DFT results

Formula	System	Method	Remark	Result
a-SiO2 slab with 4.1 surface OH per nm²	reaction O-H* + Ru(PhEt)(Et-chd) → O-Ru(PhEt)(Et-chd·H)* (Ru(PhEt)(Et-chd) = (1-ethyl-1,4-cyclohexadiene)(ethylbenzene)ruthenium) at a full inhibitor layer of trimethoxy(propyl)silane (bound by Si(nPr)(OMe)3 + H* → SiC5H13O2* + CH4O; 2.8 per nm²), less one molecule per cell,, A = 1.45 nm², P = 10 Pa	transition-state theory on optB88-vdW//r2SCAN+rVV10	not checked against measurements; from a constrained structure, not a true saddle; one patch of a glass that a learned potential made; the slab has a lower form; with estimated vibrations	Arrhenius parameter Ea for the rate constant from the adsorbed state at 250 °C 2.26 eV; base-10 logarithm of the unimolecular rate constant from the adsorbed state in s⁻¹ at 250 °C -8.8; log10(k_rev/s⁻¹) at 250 °C 1.6; log10 of the gross forward rate per site in s⁻¹ at 250 °C, not corrected for the reverse reaction -12.0
amorphous Al2O3 with 7.2 OH per nm²	reaction O-H* + AlMe2(OiPr) → O-AlMe2* + iPrOH (AlMe2(OiPr) = isopropoxodimethylaluminium), 1.11 nm² cell, gas at 10 Pa	transition-state theory on r2SCAN+rVV10	this method missed its lab check on sticking probabilities; an unconfirmed saddle; includes a surface proton's move; one patch of a glass that a learned potential made; the slab has a lower form; with estimated vibrations	Arrhenius parameter Ea for the rate constant from the adsorbed state at 250 °C 0.25 eV; log10 of the pre-exponential factor for the reaction from the adsorbed state in s⁻¹ at 250 °C 13.7; base-10 logarithm of the unimolecular rate constant from the adsorbed state in s⁻¹ at 250 °C 11.3; log10(k_rev/s⁻¹) at 250 °C 12.7
clean TiN(100)	reaction MoO2Cl2 → MoO2Cl2* (between the inhibitors) at a full inhibitor layer of aniline (bound by aniline → C6H6N* + ½ H2; 4.5 per nm²), A = 1.78 nm², P = 10 Pa	transition-state theory on rev-vdW-DF2//r2SCAN+rVV10	not checked against measurements; from a constrained structure, not a true saddle; its electronic state is in doubt; the top may be a constrained point on the way into the layer; with estimated vibrations	Arrhenius parameter Ea for the rate constant from the adsorbed state at 400 °C 1.36 eV; base-10 logarithm of the unimolecular rate constant from the adsorbed state in s⁻¹ at 400 °C 2.0
clean (110) surface of molybdenum	reaction MoO2Cl2 → MoO2Cl2* (between the inhibitors) at a full inhibitor layer of hexafluoroacetylacetone (enol) (bound by Hhfac → C5HO2F6* + ½ H2; 2.6 per nm²), A = 1.54 nm², P = 10 Pa	transition-state theory on r2SCAN+rVV10	not checked against measurements; from a constrained structure, not a true saddle; the inhibitors move aside, over an unknown barrier; the top may be a constrained point on the way into the layer; with estimated vibrations	Arrhenius parameter Ea for the rate constant from the adsorbed state at 400 °C 1.01 eV; log10 of the pre-exponential factor for the reaction from the adsorbed state in s⁻¹ at 400 °C 12.2; base-10 logarithm of the unimolecular rate constant from the adsorbed state in s⁻¹ at 400 °C 4.6; log10(k_rev/s⁻¹) at 400 °C -9.3; log10 of the probability of reaction per gas-surface collision at 400 °C -9.6